First-principles data

Calculations on a silicon-for-sulfur substitution in zinc-blende SZn (space group F-43m, cubic) with r²SCAN (remark: this charge state isn't settled) yield a closest silicon–zinc distance, charge state +2 of 2.28 angstrom and an off-centre displacement of the Si atom at charge +2 of 1.44 angstrom.